Calculations on Ba9As4S15 (R3m) with r²SCAN+rVV10 shifted to the HSE06 gap yield a refractive index at 589 nm (across c) of 2.40 and a refractive index at 589 nm (along c) of 2.32.
Calculations on SrScF5 (Immm) with r²SCAN + SOC yield a valence spin splitting of 0.00 meV, a valence spin splitting coefficient α of 0.00 eV Å, a conduction spin splitting of 0.00 meV and a conduction spin splitting coefficient α of 0.00 eV Å.